decomposition of chemisorbed or physisorbed CH₃CH(C)CH₃ to surface-bound CH₃C(C)CH₃ and H on Al/Co-terminated CoAl(110) by harmonic transition-state theory on r2SCAN+rVV10//rev-vdW-DF2 (remark: the same calculation in rev-vdW-DF2 missed its lab check on barriers; the slab's lower magnetic state isn't used) => log10 of the rate constant of the forward reaction in s⁻¹ at 200 °C 8.5, log10 of the rate constant of the forward reaction in s⁻¹ at 300 °C 9.3, log10 of the rate constant of the forward reaction in s⁻¹ at 400 °C 9.9, log10 of the reverse rate constant in s⁻¹ at 300 °C, per site at unit coverages 4.8